First-principles data

RPBE predicts that ordered Zr0.25Ti0.75Si (space group Pmm2) has a density of states within about 0.2 eV of the Fermi level of 0.470 states/eV per atom.